| formula | space group | system | functional | result |
|---|---|---|---|---|
| Sn2SrCs2Se4 | C2/m | - | SG4 | calculated smallest direct gap 0.821 eV |
| Pt2Ni2Ru2TiTa | Cmmm | - | r2SCAN | density 14.10 g/cm³; mean distance to the nearest neighbour 2.632 Å; mean distance from Ta to its 12 nearest neighbours 2.699 Å; mean distance from Ti to its 12 nearest neighbours 2.693 Å |
| AlGaSSe2 (010) | Cc | film thickness 11.5 Å | PBEsol+D3(BJ) | electron affinity 3.72 eV |
| Sn2Sc6O | P-3m1 | - | HISS | density of states within about 0.4 eV of the Fermi level 0.765 states/eV per atom |